DFT results

- monoclinic AlInO7Si2 in C2, #5: HSE06 hybrid DFT ΔHf -2.65 eV/atom